Calculated properties

We ran DFT (PBEsol) on trigonal Nb2CdCa3O9 (P-3m1, no. 164) and found that its electron effective mass is 0.73 m_e.

Experimentally, unstrained CdSe (P63mc) has an electron mass of 0.13 m_e (mean value). We ran PBEsol+D3(BJ) on hexagonal CdSe (+2.25% shear strain between [11-20] and [0001]) and found that its electron effective mass is 0.07 m_e.

We ran DFT (PBEsol) on rhombohedral LiNa4I5 (R-3m, no. 166) (+2% biaxial strain in the (11-20) plane, other dimensions held) and found that its electron effective mass is 0.27 m_e.

When C4H12CuN2O4 (P21/c) (at 1 GPa) is calculated with PBEsol+D3(BJ), the electron effective mass is 4.21 m_e.

When orthorhombic MoNb2O8 (Cmm2, no. 35) is calculated with hybrid DFT (HSE06), the electron effective mass is 1.41 m_e.

We ran r²SCAN+rVV10 on monoclinic Sn5Se2I6 (C2/m, no. 12) and found that its electron effective mass is 0.43 m_e.

We ran rMS-RPBEl on rhombohedral MoLu6O12 (R-3, no. 148) (remark: doubtful) and found that its electron effective mass is 2.67 m_e.

Experiment gives SiO2 (amorphous) an electron mass of 0.5 m_e (film, tunnelling effective mass, thermally grown thin oxide, Fowler-Nordheim tunnelling). When orthorhombic tridymite (SiO2) (C222_1, no. 20) (+3.6% shear strain between [001] and [100]) is calculated with PBEsol+D3, the electron effective mass is 0.64 m_e.

When triclinic KPH (P1, no. 1) (+1.5% uniaxial strain along [100]) is calculated with hybrid DFT (HSE06), the electron effective mass is 0.50 m_e.

When monoclinic Cd4AtI7 (Cm, no. 8) is calculated with rVV10 (remark: doubtful), the electron effective mass is 0.41 m_e.

We ran DFT-LDA on triclinic C16H8F6O6S2 (P-1, no. 2) (at 1 GPa) (remark: doubtful) and found that its electron effective mass is 2.82 m_e.

We ran r²SCAN+D3(BJ) on CAl4Br6O (R3m) and found that its electron effective mass is 0.88 m_e.

When ZnBeSeTe (P3m1) is calculated with SCAN, the electron effective mass is 0.18 m_e.

We ran hybrid DFT (HSE06) on B2 SrTe (at 1 GPa) and found that its electron effective mass is 0.35 m_e.

When monoclinic C22Cl14 (C2/m, no. 12) is calculated with r²SCAN+D3(BJ), the electron effective mass is 1.52 m_e.

We ran HSEsol on tetragonal AlNaSe2 (I-42d, no. 122) and found that its electron effective mass is 0.22 m_e.

We ran hybrid DFT (HSE06) on cubic PdLuLiGe (F-43m, no. 216) and found that its electron effective mass is 0.28 m_e.

We ran r²SCAN+rVV10+SOC on ScInS2 (P63/mmc) (-1% biaxial strain in the (10-10) plane) and found that its electron effective mass is 0.40 m_e.

In experiments on unstrained SnS (Pnma), the electron mass is 0.45 m_e (density-of-states, approximate). When α-SnS (Pnma, no. 62) (+1.6% biaxial strain in the (001) plane) is calculated with DFT (r2SCAN) (remark: doubtful), the electron effective mass is 0.26 m_e.

We ran MS2 on rhombohedral AlYSc2O6 (R-3, no. 148) and found that its electron effective mass is 1.72 m_e.

When orthorhombic InScO3 (Pmn2_1, no. 31) is calculated with DFT (PBEsol), the electron effective mass is 0.33 m_e.

When CdHgZn4O6 (P3m1) is calculated with HLE16, the electron effective mass is 0.34 m_e.

We ran hybrid DFT (HSE06) on orthorhombic NbIn3O7 (C222_1, no. 20) and found that its electron effective mass is 0.29 m_e.

When monoclinic Cd2Ge3O8 (C2/m, no. 12) (-1.2% uniaxial strain along [100]) is calculated with DFT (r2SCAN), the electron effective mass is 0.26 m_e.